Computed values

ScAl2Ge (I4/mmm) | DFT (r2SCAN) | crystal density 4.11 g/cc | ΔE vs. competing phases 44 meV per atom | cohesive energy of the solid 4.21 eV atom⁻¹ | D(E_F) 0.26 per eV per atom